Mo_Al near the a-Al₂O₃/monolayer MoS₂ interface (d = 2.9 Å from interface 1 into a-Al₂O₃, local coordination 4 × O) was studied in HSE06+D3(BJ) (remark: one site in one model; this method missed its lab check), where its Fermi-contact term A_iso for Mo-95, atom of highest spin density, q = +2 equals 100.2 MHz.